First-principles data

formula  space group  method  polycrystalline longitudinal sound velocity [km/s]  transverse acoustic velocity vT in polycrystalline form [km/s]  Debye temperature ΘD from the average sound velocity [K]
AuCuSi  F-43m  SevenNet-l3i5 (machine-learned potential)  4.181  1.660  221.9
MgCdSi2Sb3As  P1  GGA-PBEsol  4.198  2.214  242.5
ZnIn2S2TeSe  P1  GGA-PBEsol  3.418  1.900  211.1
MnIrCo4  F-43m  SevenNet-l3i5 (machine-learned potential)  6.274  3.209  468.4
SnPbTi2O6  I4mm  GGA-PBEsol  4.363  2.459  346.9
K2HgSe  Fm-3m  SevenNet-0 (machine-learned potential)  2.445  1.126  118.1
BeCu2Br3Cl  Cm  GGA-PBEsol  3.312  1.751  207.8
HfPdTe4  P-3m1  GGA-PBEsol  2.941  1.698  187.9
TaCo2In  Fm-3m  MACE-MPA-0 (machine-learned potential)  4.837  2.306  316.8
TiTaW2  F-43m  PET-OMAD-S (machine-learned potential)  4.195  1.745  232.9
In2Ga4Sb5P  Cm  PET-OMAD-S (machine-learned potential)  3.769  2.014  218.6
LaLuAg2Cu2Zn6  Imm2  GGA-PBEsol  4.218  2.183  283.9
Mo6IrAl  Pm-3  PET-MAD-S 1.6 (machine-learned potential)  5.713  3.277  437.3
Cs2MgCdBr6  Fm-3m  PET-MAD-S 1.6 (machine-learned potential)  3.262  1.857  192.6
ZrNbFe2  P4/mmm  GGA-PBEsol  5.632  2.637  361.6
LiTiRuBi  F-43m  PET-OMat-S+D3(BJ) (machine-learned potential)  4.556  2.267  302.4
InGaAlAs3  Cm  GGA-PBEsol  4.772  2.680  306.1
NaSrCdBi  F-43m  vdW-DF2  2.556  1.303  134.2
Fr2AgAsCl6  Fm-3m  PET-MAD-S 1.6+D3(BJ) (machine-learned potential)  3.449  1.867  204.8
NiZnTe  F-43m  MACE-MPA-0 (machine-learned potential)  3.858  1.858  236.4
Sr2AuCu  Fm-3m  SevenNet-l3i5 (machine-learned potential)  2.753  1.404  153.9
La2Fe2AlSiC  Cm  GGA-PBEsol  4.771  2.692  343.6
SrAu5  F-43m  PET-MAD-S 1.6 (machine-learned potential)  3.046  1.309  160.5
BaCoO2  Cmcm  GGA-PBEsol  4.990  2.601  347.0